Formula & Symmetry & Case & Theory & Remark & Result \\
\hline
NbPSe & Immm, no. 71 & (001) facet, Se termination above Nb & r2SCAN & - & work function 5.16 eV \\
TlSrSeBr & R3m, no. 160 & - & r2SCAN+rVV10 & - & calculated layer band gap 2.95 eV; calculated layer least direct gap 2.98 eV \\
WMoSe2S2 & P-6m2 & W vacancy, in the growth that favours it most & r2SCAN+rVV10 with HSE06 band edges & further charges may be stable & formation energy with Fermi level at valence band top (charge -1) 4.93 eV; formation energy with Fermi level at valence band top (charge -2) 5.53 eV; formation energy with Fermi level at valence band top (charge -3) 6.99 eV; formation energy with Fermi level at valence band top (charge -4) 8.92 eV \\
Mn3AlC & Pm-3m, no. 221 & (100) facet, MnAl termination above Mn2C & r2SCAN & - & work function 4.17 eV \\
α-MoO3 & Pnma, no. 62 & Cu(i) & HSE06 & further charges may be stable & transition level above valence band (+3/+2) 0.00 eV; transition level below conduction band (+3/+2) 3.54 eV; transition level above valence band (+2/+1) 2.23 eV; transition level below conduction band (+2/+1) 1.32 eV \\
bixbyite Y2O3 & - & Cl(O) & HSE06 & - & net spin moment (charge +1) 0 μB; net spin moment (charge 0) 1 μB; net spin moment (charge -1) 2 μB \\
wolframite-type GaTaO4 & - & neutral V(Ta), Ta-rich & r2SCAN & - & unrelaxed formation energy 18.91 eV; change of net moment 1 μB \\
Ti2O(PO4)2 & P-1, no. 2 & Li(i) & HSE06 & further charges may be stable & transition level above valence band (+1/0) 3.74 eV; transition level below conduction band (+1/0) 1.06 eV \\